Calculated properties

Crystal, Case, Theory, Remark, Result
a-InGaZnO (In:Ga:Zn = 2:1:1), "18 Zn atoms, defect-free, quenched sample 7", HSE06 on r²SCAN geometries, such values missed their lab check; a learned potential made the glass, mean absolute ⁶⁷Zn quadrupolar coupling constant C_Q over all sites 26.8 MHz; mean absolute ⁶⁷Zn quadrupolar coupling constant C_Q over the 14 sites coordinated by 4 O atoms 24.9 MHz; mean absolute ⁶⁷Zn quadrupolar coupling constant C_Q over the 3 sites coordinated by 5 O atoms 27.4 MHz
low-density amorphous structure of InGaZnO₄ at 5.24 grams per cubic centimetre, "O vacancy (charge +1; the missing O was bonded to 1 Ga and 2 Zn; nearest metals Ga at 1.9 Å, Zn at 2.3 Å, Zn at 2.3 Å, Zn at 3.1 Å and In at 3.7 Å)", DFT-r2SCAN, not checked against measurements; a learned potential made the glass; this form is never the stable one in HSE06, "standard deviation of the full EPR spectrum due to In, Ga and H hyperfine splittings 113.0 mT; second-moment width √M2 of the full In, Ga and H ESR hyperfine envelope omitting the nucleus with the largest share of M2 18.9 mT; unpaired-spin participation ratio relative to the cell size (about 170 atoms) 0.027"
nitrogen–bismuth neutral-atom pair in isolation, "lowest electronic state found, spin-unrestricted", scalar-relativistic r²SCAN, -, ⟨S^2⟩ at 0.5 Å separation 2.01; ⟨S^2⟩ at 0.6 Å separation 2.01; ⟨S^2⟩ at 0.7 Å separation 2.01; ⟨S^2⟩ at 0.8 Å separation 2.01; ⟨S^2⟩ at 0.9 Å separation 2.01; ⟨S^2⟩ at 1 Å separation 2.01
otherwise H-covered 4H-SiC(0001̄), "reaction H2(g) + Cl* → H* + HCl(g) (exchange with a surface group; the two bonds swap partners) at a surface C atom, a neighbouring C bears H, 0.98 nm² cell", transition-state theory on r²SCAN+rVV10, not checked against measurements, "log10 of the number of barrier crossings per second per free site from the gas at 1 Torr, 1100 °C -4.1; log10 of the number of barrier crossings per second per free site from the gas at 1 Torr, 1350 °C -2.5; log10 of the number of barrier crossings per second per free site from the gas at 1 Torr, 1600 °C -1.3"